crystal & symmetry & system & experiment & theory & result \\
\hline
monoclinic ThPb$_{5}$K$_{3}$F$_{17}$ & Pm, #6 & element: F & - & PET-MAD, harmonic, on a structure that the potential relaxed and DFT didn't & lowest Γ-point optical phonon frequency from a machine-learned potential (negative if imaginary) -25 cm-1; maximum phonon frequency at Γ from a machine-learned interatomic potential (no NAC) 455 cm-1; lowest cell-doubling zone-boundary phonon frequency (MLIP, imaginary modes shown as negative) -24 cm-1; most negative phonon frequency (MLIP, 0 if no imaginary modes) -25 cm-1 \\
NO2F & Cmcm & - & - & a learned potential, harmonic, on a structure that the potential relaxed and DFT didn't & lowest Γ-point optical phonon frequency from a machine-learned potential (negative if imaginary) 4 cm-1; maximum phonon frequency at Γ from a machine-learned interatomic potential (no NAC) 1855 cm-1; lowest cell-doubling zone-boundary phonon frequency (MLIP, imaginary modes shown as negative) 11 cm-1; most negative phonon frequency (MLIP, 0 if no imaginary modes) 0 cm-1; upper limit of the phonon spectrum predicted by an ML potential 1938 cm-1; average phonon frequency from a machine-learning interatomic potential 522 cm-1 \\
orthorhombic Ni$_{3}$Ge$_{2}$ & Pnma, #62 & - & - & a learned potential, harmonic, on a structure that the potential relaxed and DFT didn't & lowest Γ-point optical phonon frequency from a machine-learned potential (negative if imaginary) 69 cm-1; maximum phonon frequency at Γ from a machine-learned interatomic potential (no NAC) 350 cm-1; lowest cell-doubling zone-boundary phonon frequency (MLIP, imaginary modes shown as negative) 48 cm-1; most negative phonon frequency (MLIP, 0 if no imaginary modes) 0 cm-1; upper limit of the phonon spectrum predicted by an ML potential 350 cm-1; average phonon frequency from a machine-learning interatomic potential 185 cm-1 \\
TiSnO4 & I41md & element: Ti & - & a learned potential, harmonic, on a structure that the potential relaxed and DFT didn't & lowest Γ-point optical phonon frequency from a machine-learned potential (negative if imaginary) 86 cm-1; maximum phonon frequency at Γ from a machine-learned interatomic potential (no NAC) 807 cm-1; lowest cell-doubling zone-boundary phonon frequency (MLIP, imaginary modes shown as negative) 42 cm-1; most negative phonon frequency (MLIP, 0 if no imaginary modes) 0 cm-1; upper limit of the phonon spectrum predicted by an ML potential 837 cm-1; average phonon frequency from a machine-learning interatomic potential 391 cm-1 \\
monoclinic InBaO & P2$_{1}$/m, #11 & - & - & a learned potential, harmonic, on a structure that the potential relaxed and DFT didn't & lowest Γ-point optical phonon frequency from a machine-learned potential (negative if imaginary) -19 cm-1; maximum phonon frequency at Γ from a machine-learned interatomic potential (no NAC) 404 cm-1; lowest cell-doubling zone-boundary phonon frequency (MLIP, imaginary modes shown as negative) -25 cm-1; most negative phonon frequency (MLIP, 0 if no imaginary modes) -25 cm-1; upper limit of the phonon spectrum predicted by an ML potential 415 cm-1 \\
orthorhombic CaKPO$_{4}$ & Pnma, #62 & - & - & a learned potential, harmonic, on a structure that the potential relaxed and DFT didn't & lowest Γ-point optical phonon frequency from a machine-learned potential (negative if imaginary) -84 cm-1; maximum phonon frequency at Γ from a machine-learned interatomic potential (no NAC) 1121 cm-1; lowest cell-doubling zone-boundary phonon frequency (MLIP, imaginary modes shown as negative) -64 cm-1; most negative phonon frequency (MLIP, 0 if no imaginary modes) -84 cm-1; upper limit of the phonon spectrum predicted by an ML potential 1162 cm-1 \\
BeZr6I12 & R-3 & element: Be & - & a learned potential, harmonic, on a structure that the potential relaxed and DFT didn't & lowest Γ-point optical phonon frequency from a machine-learned potential (negative if imaginary) 47 cm-1; maximum phonon frequency at Γ from a machine-learned interatomic potential (no NAC) 632 cm-1; lowest cell-doubling zone-boundary phonon frequency (MLIP, imaginary modes shown as negative) 29 cm-1; most negative phonon frequency (MLIP, 0 if no imaginary modes) 0 cm-1; upper limit of the phonon spectrum predicted by an ML potential 634 cm-1; average phonon frequency from a machine-learning interatomic potential 143 cm-1 \\
monoclinic Pt$_{8}$Si$_{3}$B & Cm, #8 & element: B & - & a learned potential, harmonic, on a structure that the potential relaxed and DFT didn't & lowest Γ-point optical phonon frequency from a machine-learned potential (negative if imaginary) 39 cm-1; maximum phonon frequency at Γ from a machine-learned interatomic potential (no NAC) 569 cm-1; lowest cell-doubling zone-boundary phonon frequency (MLIP, imaginary modes shown as negative) 18 cm-1; most negative phonon frequency (MLIP, 0 if no imaginary modes) 0 cm-1; upper limit of the phonon spectrum predicted by an ML potential 569 cm-1; average phonon frequency from a machine-learning interatomic potential 209 cm-1 \\
cubic Sn$_{2}$AuNaCl$_{6}$ & Pa$\bar{3}$, #205 & - & - & a learned potential, harmonic, on a structure that the potential relaxed and DFT didn't & lowest Γ-point optical phonon frequency from a machine-learned potential (negative if imaginary) 10 cm-1; maximum phonon frequency at Γ from a machine-learned interatomic potential (no NAC) 357 cm-1; lowest cell-doubling zone-boundary phonon frequency (MLIP, imaginary modes shown as negative) 14 cm-1; most negative phonon frequency (MLIP, 0 if no imaginary modes) 0 cm-1; upper limit of the phonon spectrum predicted by an ML potential 358 cm-1; average phonon frequency from a machine-learning interatomic potential 149 cm-1 \\
Ba9Sn5Br16 & R-3m & - & - & a learned potential, harmonic, on a structure that the potential relaxed and DFT didn't & lowest Γ-point optical phonon frequency from a machine-learned potential (negative if imaginary) 13 cm-1; maximum phonon frequency at Γ from a machine-learned interatomic potential (no NAC) 153 cm-1; lowest cell-doubling zone-boundary phonon frequency (MLIP, imaginary modes shown as negative) 6 cm-1; most negative phonon frequency (MLIP, 0 if no imaginary modes) 0 cm-1; upper limit of the phonon spectrum predicted by an ML potential 153 cm-1; average phonon frequency from a machine-learning interatomic potential 87 cm-1 \\
orthorhombic Re$_{2}$Ta$_{3}$B$_{2}$ & Cmmm, #65 & - & - & a learned potential, harmonic, on a structure that the potential relaxed and DFT didn't & lowest Γ-point optical phonon frequency from a machine-learned potential (negative if imaginary) 112 cm-1; maximum phonon frequency at Γ from a machine-learned interatomic potential (no NAC) 643 cm-1; lowest cell-doubling zone-boundary phonon frequency (MLIP, imaginary modes shown as negative) 61 cm-1; most negative phonon frequency (MLIP, 0 if no imaginary modes) 0 cm-1; upper limit of the phonon spectrum predicted by an ML potential 687 cm-1; average phonon frequency from a machine-learning interatomic potential 286 cm-1 \\
Tl7Th6F31 & R3 & element: F & - & PET-MAD, harmonic, on a structure that the potential relaxed and DFT didn't & lowest Γ-point optical phonon frequency from a machine-learned potential (negative if imaginary) 31 cm-1; maximum phonon frequency at Γ from a machine-learned interatomic potential (no NAC) 516 cm-1; lowest cell-doubling zone-boundary phonon frequency (MLIP, imaginary modes shown as negative) 21 cm-1; most negative phonon frequency (MLIP, 0 if no imaginary modes) 0 cm-1; upper limit of the phonon spectrum predicted by an ML potential 520 cm-1; average phonon frequency from a machine-learning interatomic potential 191 cm-1 \\
triclinic GeN$_{2}$S$_{2}$O$_{8}$F$_{6}$ & P$\bar{1}$, #2 & - & - & a learned potential, harmonic, on a structure that the potential relaxed and DFT didn't & lowest Γ-point optical phonon frequency from a machine-learned potential (negative if imaginary) 36 cm-1; maximum phonon frequency at Γ from a machine-learned interatomic potential (no NAC) 2337 cm-1; lowest cell-doubling zone-boundary phonon frequency (MLIP, imaginary modes shown as negative) 10 cm-1; most negative phonon frequency (MLIP, 0 if no imaginary modes) 0 cm-1; upper limit of the phonon spectrum predicted by an ML potential 2340 cm-1; average phonon frequency from a machine-learning interatomic potential 475 cm-1 \\
tetragonal ordered Ta$_{0.5}$Nb$_{2.5}$Sn & P$\bar{4}$m2, #115 & - & - & a learned potential, harmonic, on a structure that the potential relaxed and DFT didn't & lowest Γ-point optical phonon frequency from a machine-learned potential (negative if imaginary) 77 cm-1; maximum phonon frequency at Γ from a machine-learned interatomic potential (no NAC) 208 cm-1; lowest cell-doubling zone-boundary phonon frequency (MLIP, imaginary modes shown as negative) 31 cm-1; most negative phonon frequency (MLIP, 0 if no imaginary modes) 0 cm-1; upper limit of the phonon spectrum predicted by an ML potential 214 cm-1; average phonon frequency from a machine-learning interatomic potential 143 cm-1 \\
LaGaN2 & I-42d & - & - & a learned potential, harmonic, on a structure that the potential relaxed and DFT didn't & lowest Γ-point optical phonon frequency from a machine-learned potential (negative if imaginary) 134 cm-1; maximum phonon frequency at Γ from a machine-learned interatomic potential (no NAC) 648 cm-1; lowest cell-doubling zone-boundary phonon frequency (MLIP, imaginary modes shown as negative) -74 cm-1; most negative phonon frequency (MLIP, 0 if no imaginary modes) -74 cm-1; upper limit of the phonon spectrum predicted by an ML potential 676 cm-1 \\
tetragonal HfGeMoN$_{4}$ & P4$_{1}$22, #91 & - & - & a learned potential, harmonic, on a structure that the potential relaxed and DFT didn't & lowest Γ-point optical phonon frequency from a machine-learned potential (negative if imaginary) -200 cm-1; maximum phonon frequency at Γ from a machine-learned interatomic potential (no NAC) 815 cm-1; lowest cell-doubling zone-boundary phonon frequency (MLIP, imaginary modes shown as negative) -197 cm-1; most negative phonon frequency (MLIP, 0 if no imaginary modes) -200 cm-1; upper limit of the phonon spectrum predicted by an ML potential 815 cm-1 \\
rhombohedral Ga$_{2}$YLaO$_{6}$ & R3, #146 & - & - & a learned potential, harmonic, on a structure that the potential relaxed and DFT didn't & lowest Γ-point optical phonon frequency from a machine-learned potential (negative if imaginary) 116 cm-1; maximum phonon frequency at Γ from a machine-learned interatomic potential (no NAC) 739 cm-1; lowest cell-doubling zone-boundary phonon frequency (MLIP, imaginary modes shown as negative) 73 cm-1; most negative phonon frequency (MLIP, 0 if no imaginary modes) 0 cm-1; upper limit of the phonon spectrum predicted by an ML potential 740 cm-1; average phonon frequency from a machine-learning interatomic potential 339 cm-1 \\
CrTiSbO6 & P2/c & - & - & a learned potential, harmonic, on a structure that the potential relaxed and DFT didn't & lowest Γ-point optical phonon frequency from a machine-learned potential (negative if imaginary) 105 cm-1; maximum phonon frequency at Γ from a machine-learned interatomic potential (no NAC) 801 cm-1; lowest cell-doubling zone-boundary phonon frequency (MLIP, imaginary modes shown as negative) 82 cm-1; most negative phonon frequency (MLIP, 0 if no imaginary modes) 0 cm-1; upper limit of the phonon spectrum predicted by an ML potential 836 cm-1; average phonon frequency from a machine-learning interatomic potential 427 cm-1 \\
trigonal Ni$_{10}$Ba & P$\bar{3}$, #147 & element: Ba & - & a learned potential, harmonic, on a structure that the potential relaxed and DFT didn't & lowest Γ-point optical phonon frequency from a machine-learned potential (negative if imaginary) 13 cm-1; maximum phonon frequency at Γ from a machine-learned interatomic potential (no NAC) 301 cm-1; lowest cell-doubling zone-boundary phonon frequency (MLIP, imaginary modes shown as negative) 3 cm-1; most negative phonon frequency (MLIP, 0 if no imaginary modes) 0 cm-1; upper limit of the phonon spectrum predicted by an ML potential 305 cm-1; average phonon frequency from a machine-learning interatomic potential 190 cm-1 \\
TiO2 & P42/mnm & - & highest zone-centre phonon = 826 cm⁻¹ (rutile, Raman-active B2g mode) & a learned potential, harmonic, on a structure that the potential relaxed and DFT didn't & lowest Γ-point optical phonon frequency from a machine-learned potential (negative if imaginary) 28 cm-1; maximum phonon frequency at Γ from a machine-learned interatomic potential (no NAC) 829 cm-1; lowest cell-doubling zone-boundary phonon frequency (MLIP, imaginary modes shown as negative) 42 cm-1; most negative phonon frequency (MLIP, 0 if no imaginary modes) 0 cm-1; upper limit of the phonon spectrum predicted by an ML potential 873 cm-1; average phonon frequency from a machine-learning interatomic potential 383 cm-1 \\
MgWO4 & P-1 & - & MgWO4 (wolframite, P2/c): highest zone-centre phonon = 916.8 cm⁻¹ (298 K, highest Raman-active mode, Ag; infrared modes not listed, Raman spectroscopy) & a learned potential, harmonic, on a structure that the potential relaxed and DFT didn't & lowest Γ-point optical phonon frequency from a machine-learned potential (negative if imaginary) 88 cm-1; maximum phonon frequency at Γ from a machine-learned interatomic potential (no NAC) 976 cm-1; lowest cell-doubling zone-boundary phonon frequency (MLIP, imaginary modes shown as negative) 47 cm-1; most negative phonon frequency (MLIP, 0 if no imaginary modes) 0 cm-1; upper limit of the phonon spectrum predicted by an ML potential 1054 cm-1; average phonon frequency from a machine-learning interatomic potential 411 cm-1 \\
orthorhombic CuCo$_{2}$Ta$_{2}$Ge & Cmcm, #63 & element: Ge & - & a learned potential, harmonic, on a structure that the potential relaxed and DFT didn't & lowest Γ-point optical phonon frequency from a machine-learned potential (negative if imaginary) 69 cm-1; maximum phonon frequency at Γ from a machine-learned interatomic potential (no NAC) 374 cm-1; lowest cell-doubling zone-boundary phonon frequency (MLIP, imaginary modes shown as negative) 50 cm-1; most negative phonon frequency (MLIP, 0 if no imaginary modes) 0 cm-1; upper limit of the phonon spectrum predicted by an ML potential 374 cm-1; average phonon frequency from a machine-learning interatomic potential 173 cm-1 \\
cubic nitrogen(III) fluoride & I$\bar{4}$3d, #220 & - & - & a learned potential, harmonic, on a structure that the potential relaxed and DFT didn't & lowest Γ-point optical phonon frequency from a machine-learned potential (negative if imaginary) 8 cm-1; maximum phonon frequency at Γ from a machine-learned interatomic potential (no NAC) 1057 cm-1; lowest cell-doubling zone-boundary phonon frequency (MLIP, imaginary modes shown as negative) -4 cm-1; upper limit of the phonon spectrum predicted by an ML potential 1057 cm-1 \\
BaZrBO4F & Pm & - & - & a learned potential, harmonic, on a structure that the potential relaxed and DFT didn't & lowest Γ-point optical phonon frequency from a machine-learned potential (negative if imaginary) 66 cm-1; maximum phonon frequency at Γ from a machine-learned interatomic potential (no NAC) 1291 cm-1; lowest cell-doubling zone-boundary phonon frequency (MLIP, imaginary modes shown as negative) -95 cm-1; most negative phonon frequency (MLIP, 0 if no imaginary modes) -95 cm-1; upper limit of the phonon spectrum predicted by an ML potential 1436 cm-1 \\
tetragonal Si$_{2}$OS$_{3}$ & P$\bar{4}$n2, #118 & - & - & a learned potential, harmonic, on a structure that the potential relaxed and DFT didn't & lowest Γ-point optical phonon frequency from a machine-learned potential (negative if imaginary) 53 cm-1; maximum phonon frequency at Γ from a machine-learned interatomic potential (no NAC) 1127 cm-1; lowest cell-doubling zone-boundary phonon frequency (MLIP, imaginary modes shown as negative) 27 cm-1; most negative phonon frequency (MLIP, 0 if no imaginary modes) 0 cm-1; upper limit of the phonon spectrum predicted by an ML potential 1130 cm-1; average phonon frequency from a machine-learning interatomic potential 376 cm-1 \\
rhombohedral GaMg$_{6}$Na$_{3}$P$_{6}$O$_{24}$ & R$\bar{3}$c, #167 & element: Mg & - & a learned potential, harmonic, on a structure that the potential relaxed and DFT didn't & lowest Γ-point optical phonon frequency from a machine-learned potential (negative if imaginary) 87 cm-1; maximum phonon frequency at Γ from a machine-learned interatomic potential (no NAC) 1168 cm-1; lowest cell-doubling zone-boundary phonon frequency (MLIP, imaginary modes shown as negative) 84 cm-1; most negative phonon frequency (MLIP, 0 if no imaginary modes) 0 cm-1; upper limit of the phonon spectrum predicted by an ML potential 1186 cm-1; average phonon frequency from a machine-learning interatomic potential 488 cm-1 \\
trigonal ZnO$_{3}$H$_{4}$ & P31c, #159 & - & - & a learned potential, harmonic, on a structure that the potential relaxed and DFT didn't & lowest Γ-point optical phonon frequency from a machine-learned potential (negative if imaginary) 46 cm-1; maximum phonon frequency at Γ from a machine-learned interatomic potential (no NAC) 3685 cm-1; lowest cell-doubling zone-boundary phonon frequency (MLIP, imaginary modes shown as negative) 30 cm-1; upper limit of the phonon spectrum predicted by an ML potential 3688 cm-1; average phonon frequency from a machine-learning interatomic potential 1040 cm-1; ω$_{upper}$/ω$_{lower}$ of the lowest phonon gap (MLIP, 1 if none) 1.09 \\
cubic trifluorosulfonium tetrafluoroborate & I23, #197 & - & - & a learned potential, harmonic, on a structure that the potential relaxed and DFT didn't & lowest Γ-point optical phonon frequency from a machine-learned potential (negative if imaginary) 37 cm-1; maximum phonon frequency at Γ from a machine-learned interatomic potential (no NAC) 1205 cm-1; lowest cell-doubling zone-boundary phonon frequency (MLIP, imaginary modes shown as negative) -6 cm-1; upper limit of the phonon spectrum predicted by an ML potential 1229 cm-1 \\
tetragonal Ti$_{4}$Fe$_{2}$GdKO$_{12}$ & P4$_{2}$mc, #105 & - & - & a learned potential, harmonic, on a structure that the potential relaxed and DFT didn't & lowest Γ-point optical phonon frequency from a machine-learned potential (negative if imaginary) 83 cm-1; maximum phonon frequency at Γ from a machine-learned interatomic potential (no NAC) 806 cm-1; lowest cell-doubling zone-boundary phonon frequency (MLIP, imaginary modes shown as negative) 70 cm-1; most negative phonon frequency (MLIP, 0 if no imaginary modes) 0 cm-1; upper limit of the phonon spectrum predicted by an ML potential 826 cm-1; average phonon frequency from a machine-learning interatomic potential 352 cm-1 \\
triclinic Ti$_{2}$Ni$_{2}$NdLa$_{3}$O$_{12}$ & P$\bar{1}$, #2 & - & - & a learned potential, harmonic, on a structure that the potential relaxed and DFT didn't & lowest Γ-point optical phonon frequency from a machine-learned potential (negative if imaginary) 62 cm-1; maximum phonon frequency at Γ from a machine-learned interatomic potential (no NAC) 750 cm-1; lowest cell-doubling zone-boundary phonon frequency (MLIP, imaginary modes shown as negative) 47 cm-1; most negative phonon frequency (MLIP, 0 if no imaginary modes) 0 cm-1; upper limit of the phonon spectrum predicted by an ML potential 759 cm-1; average phonon frequency from a machine-learning interatomic potential 327 cm-1 \\
orthorhombic CoMgB$_{4}$ & Cmmm, #65 & - & - & a learned potential, harmonic, on a structure that the potential relaxed and DFT didn't & lowest Γ-point optical phonon frequency from a machine-learned potential (negative if imaginary) 216 cm-1; maximum phonon frequency at Γ from a machine-learned interatomic potential (no NAC) 1035 cm-1; lowest cell-doubling zone-boundary phonon frequency (MLIP, imaginary modes shown as negative) 144 cm-1; most negative phonon frequency (MLIP, 0 if no imaginary modes) 0 cm-1; upper limit of the phonon spectrum predicted by an ML potential 1052 cm-1; average phonon frequency from a machine-learning interatomic potential 507 cm-1 \\
AlCrV2O8 & P-1 & - & - & a learned potential, harmonic, on a structure that the potential relaxed and DFT didn't & lowest Γ-point optical phonon frequency from a machine-learned potential (negative if imaginary) 125 cm-1; maximum phonon frequency at Γ from a machine-learned interatomic potential (no NAC) 961 cm-1; lowest cell-doubling zone-boundary phonon frequency (MLIP, imaginary modes shown as negative) 79 cm-1; most negative phonon frequency (MLIP, 0 if no imaginary modes) 0 cm-1; upper limit of the phonon spectrum predicted by an ML potential 1033 cm-1; average phonon frequency from a machine-learning interatomic potential 443 cm-1 \\